First-principles data

When an O atom (bonded to 4 Zn; 2.50 Å from the defect) at an O vacancy holding two H (charge 0; as two H on metals; the missing O was bonded to 4 Zn; nearest metals Zn at 1.9 Å, Zn at 1.9 Å, Zn at 1.9 Å, Zn at 2.2 Å and Ga at 3.5 Å) in amorphous In-Ga-Zn oxide (In:Ga:Zn = 5:1:6) is calculated with r²SCAN (remark: such values missed their lab check; a learned potential made the glass), the C_Q(¹⁷O) is 1.28 MHz and the EFG tensor asymmetry is 0.89. When an O atom (bonded to 3 In and 1 Zn; 2.92 Å from the defect) at an O vacancy (charge 0; the missing O was bonded to 2 In and 1 Zn; nearest metals In at 1.7 Å, In at 1.9 Å, Zn at 2.0 Å, Zn at 2.9 Å and Ga at 3.6 Å) in non-crystalline In–Ga–Zn oxide with [In]:[Ga]:[Zn] = 2:1:2 is calculated with r²SCAN (remark: such values missed their lab check; a learned potential made the glass), the C_Q(¹⁷O) is -1.30 MHz and the EFG tensor asymmetry is 0.68. We ran DD-r2SCAN on Ga on Si's site next to Zn on Si's site in diamond cubic Si in Fd-3m (net spin 1 μB at charge 0 and 0 μB at charge -1) (remark: depends on the cell's size; such barriers missed their lab check, and real ones can be far lower) and found that its E_b (Marcus), hole capture, q = -1 is 0.16 eV. We ran PBEsol on Pca2₁ Hf0.5Zr0.5O2 with La on 6.25% and P on 6.25% of the cation sites (zero external stress, one special quasi-random Hf14Zr14La2P2O64 cell, domain-wall-free switching with interchange of the spacer and polar layers) (remark: not checked against measurements; the polar phase is strongly distorted; a more distorted form of the stress-free polar phase is lower) and found that its polarization switching barrier is 32.1 meV per formula unit, its total energy change on polarization reversal with the dopant configuration frozen is 14.1 meV per formula unit and its spontaneous polarisation along c, taken as half the switched charge is 42.6 μC cm⁻². When an O atom (bonded to 1 Ga and 3 Zn at 1.92 to 2.26 Å) in amorphous Ga-Zn-O with Ga:Zn = 1:5 (defect-free, melt-quenched sample 6) is calculated with HSE06 on r2SCAN geometries (remark: such values missed their lab check; a learned potential made the glass), the C_Q(¹⁷O) is 5.91 MHz. When a free-standing 1.5 nm diameter [100] nanowire of Os2Al3 in I4/mmm, tetragonal (40 atoms/cell, cell formula Al24Os16, 300 K, I ∥ wire axis) is calculated with PBEsol on rescaled r2SCAN geometries (remark: not checked against measurements; functionals differ widely on its moments; its moments gain little, and may vanish with more k-points), the ballistic conductance G_b is 14.6 G₀, the ballistic conductance normalised to cross-sectional area is 0.642 ×10¹⁵ S/m², the ballistic conductance per area normalized to the bulk value is 1.15 and the electrical conductivity normalized to the bulk value for the same constant relaxation time is 0.761. We ran PBEsol on r2SCAN geometries on La on Re's site at the I2 stacking fault on (0001) in Re in P63/mmc, hexagonal (remark: not checked against measurements; the reference site may not be converged) and found that its segregation energy at the site closest to the fault plane (negative = bound) is -0.397 eV. We ran RPBE + Boltzmann transport on TiRuP in P-62m, hexagonal (remark: the same calculation in r2SCAN missed its lab check; the phonons aren't converged; the lattice has imaginary phonons at 295 K in one or more functionals; the mean free path is too short for Boltzmann transport to be reliable) and found that its phonon-limited electrical resistivity along a at 295 K is 795 μΩ-cm, its ρ_c(295 K), phonon-limited is 199 μΩ-cm and its direction-averaged phonon-limited resistivity at 295 K is 398 μΩ-cm. When C substituting for Si at the coincidence interface of tetragonal WSi2(110) with N-terminated TiN(111) (one solute atom per 0.71 nm², matched at 4:9 surface cells, rotated by 0.2°, TiN strained by 1.2% and 0.4%) is calculated with r²SCAN (remark: this method missed its lab check; an idealized interface, with no sites tried inside the TiN; the fracture surfaces are metastable), the Δ(2γ_int) per solute atom in the Rice-Wang model, solute on the WSi2 fracture surface (negative = embrittling) is -0.21 eV and the areal change in work of separation caused by the solute (negative if embrittling), solute on the WSi2 fracture surface is -0.05 J/m². We ran r²SCAN on an O atom (bonded to 1 In and 2 Zn; 2.87 Å from the defect) at an O vacancy holding two H (charge 0; as two H on metals; the missing O was bonded to 3 In and 1 Zn; nearest metals In at 2.2 Å, Zn at 2.2 Å, In at 2.3 Å, In at 2.5 Å and Ga at 3.2 Å) in non-crystalline In–Ga–Zn oxide with [In]:[Ga]:[Zn] = 4:1:1 (remark: not checked against measurements; a learned potential made the glass; with the core hole its sign may differ) and found that its initial-state O 1s core-level binding energy shift relative to the O average in the defect-free film is -0.86 eV and its O 1s BE shift (initial state only, same atom, defective minus pristine) is -0.12 eV. When a V_Ge center in alpha-quartz GeO2 in P3121, trigonal (total magnetic moment 1 μB for q = -3 and 0 μB for q = -4) is calculated with r²SCAN (remark: one charge is never the lowest (negative U); an unsure charge correction; one vibration describes it poorly; such barriers missed their lab check, and real ones can be far lower), the height of the crossing point above the initial-state minimum in the configuration coordinate diagram, electron capture at q = -3 is 0.06 eV. We ran PBEsol ΔSCF on r2SCAN geometries on the V_N-Be_B associate in zinc-blende BN (charge +2, atom: B with 3 N at 1.46 to 1.47 Å, 1.9 Å from the defect) (remark: such values missed their lab check, which had only other elements; less sure, as charge may have moved towards the hole) and found that its B 1s core-level shift (CLS) referenced to the ideal bulk crystal is 1.64 eV. When indium interstitial near the heterointerface of an amorphous HfO2 film on amorphous InGaZn4O7 (depth of 0.4 Å in amorphous HfO2 from interface 1, 4 O neighbor(s) in charge state +3, 3 O neighbor(s) in charge state +1) is calculated with HISS (remark: one site in one model; one charge is only metastable; includes a wider rearrangement of the stack; the defect moves or rebonds away from this site; not converged with the cell's size; its depth differs with its charge; the same calculation in HSE06 missed its lab check), the +3/+2 trap level above the valence band edge of amorphous InGaZn4O7 is 4.58 eV and the +3/+1 trap level above the valence band edge of amorphous InGaZn4O7 is 3.84 eV. We ran LC-ωPBE-D3(BJ)/SMD//B3LYP-D4 on the aqueous oxidation of the Ge-Ge bond of GeH2(GeH3)-GeH3 (a cluster model of germanium) by H2O2 (1 further explicit water, etchant at 1 mol/L, one-step oxidation) (remark: this method missed its lab check; ωB97M-V's barriers for Ge and SiGe are far above those from measured etch rates) and found that its Gibbs free energy barrier at 25 °C (largest rise from the reactants or any preceding minimum) is 204.9 kJ mol⁻¹ and its common logarithm of the transition-state theory (TST) rate per bond per second in 1 molar etchant at 25 °C is -23.1. We ran DD-r2SCAN + one-dimensional multiphonon theory with HSE06 coupling on Y on Zr's site next to a vacancy of O in HfZrO4 in Pc (on the O site with 1 Hf + 2 Zr neighbours at a mean 2.11 Å, net spin 0 μB at charge +1 and 1 μB at charge 0) (remark: other routes probably dominate; such values missed their lab check badly, and real capture can be far faster) and found that its direct non-radiative multiphonon capture cross-section for electrons at 300 K, defect initially in charge state +1 is 3.9e-16 cm². When a gain peak (mostly the O-H stretch of OH bonded to Ga and In) in the infrared difference spectrum (after less before, reacting groups only, field normal to the surface, 20 cm-1 line width) of the step O-SiH2(NHtBu)* + H2O → O-SiH2(OH)* + tBuNH2 (earlier: SiH2(NHtBu)2 binds at O-H and loses NHtBu as tBuNH2) on amorphous InGaZnO4 with a surface OH density of 6.9 nm⁻² (cell area 1.2 nm²) is calculated with r2SCAN+rVV10 (remark: such values missed their lab check in r2SCAN+rVV10; one small patch, and a learned potential made the glass; the product may have lower forms), the harmonic vibrational wavenumber ν̃ is 3754 1/cm. We ran RPBE on a Pt monomer on bare TiC(100) (unreacted adsorbed state) (remark: the same calculation in r2SCAN+rVV10 missed its lab check) and found that its single-atom adsorption strength relative to the gas-phase atom (higher = more strongly bound) is 3.93 eV. We ran r²SCAN on an O atom (bonded to 2 In and 1 Ga; 3.83 Å from the defect) at an O vacancy (charge 0; the missing O was bonded to 3 In and 1 Zn; nearest metals Zn at 1.5 Å, In at 2.1 Å, In at 2.1 Å, In at 2.6 Å and In at 3.5 Å) in non-crystalline In–Ga–Zn oxide with [In]:[Ga]:[Zn] = 2:1:1 (remark: such values missed their lab check; a learned potential made the glass; it may ionize in a larger cell) and found that its C_Q(¹⁷O) is 5.31 MHz and its EFG tensor asymmetry is 0.53. When Hf on Al's site next to Mg on Al's site in α-Al2O3 in R-3c (charge +1, spin 1/2, about C1 symmetry, nucleus: Al with 6 O at 1.85 to 1.95 Å, 3.28 Å from the atom with the most spin) is calculated with PBEsol on HSE06 geometries, the N↑ − N↓ in the atom's Voronoi cell is 0.000 electrons. We ran r2SCAN ΔSCF on r2SCAN+rVV10 geometries on an F atom (in F5Mo; bonded to Mo, and to Sn of the surface) of reacted MoF6 (split into F5Mo (on O and Sn) and F (on Sn)) on bare rutile-phase SnO2 (110) substrate (0.78 nm⁻² coverage) (remark: not checked against measurements; other products may be lower) and found that its initial-state contribution to the fluorine 1s chemical shift from fluorine bonded to molybdenum in MoF6 vapour is -0.07 eV. When the reaction Ti* + WCl6(g) → [1 W in Ti's place, with 2 Cl adsorbed]* + TiCl4(g) at a top Ti atom (originally bonded to 5 O) on adsorbate-free anatase TiO2(101) (1.55 nm² surface cell) is calculated with ωB97M-V//r2SCAN+rVV10 (remark: not checked against measurements), the calculated reaction energy of the conversion reaction is -1.72 eV. When Ga on In's site next to N on O's site in bixbyite In2O3 in Ia-3 (charge +2, C1 symmetry) is calculated with HSE06 at r2SCAN's lattice, the bond length r(N–O) in the defect centre is 1.349 Å. When the reaction IrCp(CO)2* → Ir(cyclo[CCHCHCHCH])(CO)2* + H* on Ir(111) precovered with 3.7 NH per nm² (surface cell area 1.61 nm²) is calculated with harmonic transition-state theory on RPBE//rev-vdW-DF2 (remark: an adsorbate's ring lies on the surface, and has nearly left its metal; the layer has a lower arrangement that the search missed; the layer rearranges into a higher form than its reference, and a lower one may exist; the search may have missed a lower arrangement of the layer; may be too fast, as any rise to the separated fragments isn't counted), the log10(k_f/s⁻¹) at 200 °C is 5.1, the log10(k_f/s⁻¹) at 300 °C is 6.6 and the log10(k_f/s⁻¹) at 400 °C is 7.6. When aqueous-phase W–O bond scission in the WO3 cluster model WO2(OH)-OWO2OH by HO2⁻ without O–O cleavage in the anion (explicit solvation by 3 further H2O, 1 mol dm⁻³ etchant, mechanism in which the metal first coordinates the new ligand) is calculated with r2SCAN-D4/SMD//B3LYP-D4 (remark: this method missed its lab check; the metal has fewer neighbors than in many solids, so may react far more easily than its film; the metal may hold too few waters; ωB97M-V's barriers on metals are below measured ones; forms with a further bridge, which can be much lower, were left out), the Gibbs free energy barrier at 25 °C (largest rise from the reactants or any preceding minimum) is 39.1 kJ mol⁻¹ and the common logarithm of the transition-state theory (TST) rate per bond per second in 1 molar etchant at 25 °C is 5.9.